Within r2SCAN+rVV10, CaCe₂Br₆ in C2/m is found to have an E_form of -2.1 eV atom⁻¹.

Within r2SCAN+rVV10, CuIn₃As₂Se₂ in P-4m2 is found to have an E_form of -0.4 eV atom⁻¹.

inverse spinel Zn₂SnO₄ in Imma was studied in DFT (r2SCAN), where its E_form equals -1.7 eV atom⁻¹.

Within r2SCAN+rVV10, YO(NO₃) in Aem2 is found to have an E_form of -1.9 eV atom⁻¹.

Y₃CuGeS₇ in P6₃ was studied in DFT (r2SCAN), where its E_form equals -1.7 eV atom⁻¹.

Within DFT (r2SCAN), a chemically disordered alloy of V₁.₅Ti₀.₅GeC in P6₃/mmc is found to have an E_form of -0.6 eV atom⁻¹.

Within DFT (r2SCAN), a chemically disordered alloy of Ba₃Ta₂.₅Nb₂.₅O₁₅ in P4/mbm is found to have an E_form of -3.2 eV atom⁻¹.

Within r2SCAN+rVV10, C₇H₁₄Ag₂N₄S₂ in P-1 is found to have an E_form of -0.1 eV atom⁻¹.

monoclinic Cr₃Te₄ was studied in r2SCAN+rVV10, where its E_form equals -0.5 eV atom⁻¹.

A random alloy of Ga1.25Y0.75Se3 in Cc was studied in DFT (r2SCAN) (remark: The cell didn't keep the structure that is given, since its atoms moved up to 2.6 Å from their sites, so its values are those of a distorted form), where its E_form equals -1.1 eV atom⁻¹.

Within DFT (r2SCAN), a chemically disordered alloy of SrSb₁.₅Bi₀.₅O₆ in P-31m is found to have an E_form of -1.9 eV atom⁻¹.

Within DFT (r2SCAN), EuSi2O2N2 in P1 is found to have an E_form of -2.3 eV atom⁻¹.